Within DFT (r2SCAN), TaPtGe in P2_1/m, monoclinic (at the lattice parameters of VPtGe) is found to have a min. optical phonon freq. at Γ (imag. as negative) of 89.93 cm-1.
Within DFT (PBEsol), YCu2Sn in Fm-3m, cubic is found to have a min. optical phonon freq. at Γ (imag. as negative) of 114.3 cm-1, an EPC constant λ of 0.330 and an electron mean free path (EMFP) at 300 K of 10.40 nm.
Within PET-OMat-S (machine-learned potential), VMnAl2 in F-43m, cubic (uniaxial strain ε = -3% along [110]) is found to have a min. optical phonon freq. at Γ (imag. as negative) of 187.4 cm-1.
BeHF in I2_12_12_1, orthorhombic (-1% (100) biaxial strain) was studied in DFT (r2SCAN), where its min. optical phonon freq. at Γ (imag. as negative) equals 134.0 cm-1, its average ε∞ equals 2.095 and its directionally averaged long-wavelength refractive index equals 1.447.